HfSiO4 (space group I41/amd), P on Si's site next to a vacancy of Hf, charge -3, C2v symmetry by PBEsol at r2SCAN's lattice => ⟨d(P–O)⟩ over 2 O neighbors of the defect P 1.506 Å